According to DFT (PBEsol), cubic Zr3NiAl2N (Fd-3m, No. 227) has a K0 of 164 GPa.
According to r2SCAN meta-GGA, the (102) surface of tetragonal ScSbSe (P4/nmm, No. 129) has a surface formation energy of 0.39 J/m².
At the G0W0 with the Bethe-Salpeter equation (from r2SCAN) level, triclinic RhTa13O34 (P-1, No. 2) shows a G0W0-BSE energy of the first direct exciton of 1.91 eV and a lowest singlet exciton binding energy based on G0W0 quasiparticle energies of 1.28 eV.
At the r2SCAN+U level, triclinic Nb2VO4 (P1, No. 1) shows a volume per atom of 12.8 Å³ per atom.
According to r2SCAN meta-GGA, tetragonal Ta3Mo4Re2Fe (P4/mmm, No. 123) has a maximum atomic magnetic moment μ_max of 2.97 μ_B, a net magnetization of 0.24 T, an unsigned degree of spin polarisation at EF of 35 % and a ferromagnetic stabilization energy relative to the lowest competing magnetic order of 6 meV per magnetic atom.
According to r2SCAN+rVV10, NaSc3S4 (R-3m) has a reflectance contrast between polarisations at 633 nm of 31 points.
According to r2SCAN, from the optical spectrum, tetragonal Mg2Au (P4/nmm, No. 129) has a Drude plasma frequency of 7.21 eV.
At the phonons at Γ and the response to a field (r2SCAN+rVV10) level, tetragonal MgHg2ZnTe4 (I-42m, No. 121) (temperature: 600, bands: hse06, carriers: holes, doping: 19) shows a total (electronic + ionic) dielectric constant passed to AMSET of 14.6 and an effective phonon energy for polar optical scattering of 12 meV.
At the r2SCAN+rVV10 level, trigonal Tl2W3Te7I6 (P31m, No. 157) shows a shear modulus of elasticity of 3 GPa and an elastic modulus (E) of 8 GPa.
At the r2SCAN meta-GGA level, tetragonal AlCrZr12N16 (P4/mmm, No. 123) shows a reflectance contrast between polarisations at 555 nm of 0 points.
According to r2SCAN+rVV10, monoclinic Cs8Cd9Te15 (Cm, No. 8) has a theoretical density of 5.28 g/cm3, an energy relative to the most stable decomposition products of 34 meV atom⁻¹ and an E_coh per atom of 2.59 eV atom⁻¹.
At the r2SCAN+rVV10 level, rhombohedral CaGa2Si2As2 (R-3m, No. 166) shows a shear modulus of elasticity of 52 GPa and an elastic modulus (E) of 126 GPa.